Crystal, Space group, System, Theory, Remark, Isotropic hyperfine parameter a for zirconium-91 [MHz]
monoclinic ZrO2, P21/c, "C on O's site next to interstitial H, charge 0, spin 1/2, on the O site with 3 Zr at a mean 2.09 Å, about C1 symmetry, nucleus: Zr with 6 O at 2.10 to 2.24 Å, 1 C at 2.21 Å and 1 H at 2.25 Å, 2.21 Å from the atom with the most spin", PBEsol on HSE06 geometries, this charge is never the stable one; the isotropic part is numerically unsure by about 3 MHz; the isotropic part lacks core polarization, -20.3
HfZrO4, Pc, "F on O's site next to interstitial H, polar orthorhombic phase, Hf and Zr in alternate (001) planes, charge +1, spin 1/2, on the O site with 1 Hf and 2 Zr at a mean 2.11 Å, about C1 symmetry, nucleus: Zr with 6 O at 2.10 to 2.40 Å and 1 F at 2.20 Å, with the most spin", DD-PBE0 on HSE06 geometries, "hardly checked against measurements for such a metal; this charge is never the stable one; much of the isotropic part may be the PAW potential's error; the isotropic part is numerically unsure by about 3 MHz; the orbital term is left out, and may be large; the isotropic part lacks core polarization", 83.8